- Nb$_{2}$InO$_{6}$ (C2/m): OFR2 (remark: doubtful: it includes the strain energy of another functional's geometry) formation energy -2.40 eV/atom
- C3H4I2O2 (P21/c), at 1.5 GPa: LDA electron effective mass 3.75 m_e
- FeRhAl$_{2}$ (P4/mmm), fixed FeCoAl$_{2}$ cell: GGA-PBEsol magnetic moment 0.08 μB/atom
- BaAu$_{5}$ (P6/mmm): r²SCAN (remark: without LO-TO splitting) highest zone-center phonon 139 cm-1
- BaNiBi$_{2}$ (Cmcm): HSE (remark: doubtful: it includes the strain energy of another functional's geometry) formation energy -0.57 eV/atom
- RhMn3Ag2 (Amm2): GGA-PBEsol (remark: not the ground state) formation energy 0.32 eV/atom
- La$_{4}$PtO$_{8}$ (Cmmm): r²SCAN volume 14.5 Å³/atom
- Ga4PAsSb2 (Cm): PET-OMat-S (machine-learned potential) (remark: without LO-TO splitting) highest zone-center phonon 325 cm-1
- Hf$_{3}$FeRh$_{2}$ (P4/mmm), +2.4% (001) biaxial strain, out-of-plane dimension fixed: r²SCAN density of states within about 0.2 eV of the Fermi level 0.659 states/eV per atom, spin polarisation near the Fermi level 16.33 %, largest spin moment on one atom 1.759 μB, mean in-plane stress, positive in tension 8.206 GPa
- MgFe$_{2}$TaO$_{6}$ (R3): HSE (remark: not the ground state) magnetic moment 0.90 μB/atom
- cubic BaTiO3 (Pm-3m), -2.4% biaxial strain in the (001) plane: PET-MAD-S 1.6 (machine-learned potential) energy relative to the unstrained cell 16.51 meV/atom, mean in-plane stress, positive in tension -9.022 GPa
- Sc4CdCu2Zn (R-3m), -1.5% biaxial strain in the (0001) plane: GGA-PBEsol volume 17.7 Å³/atom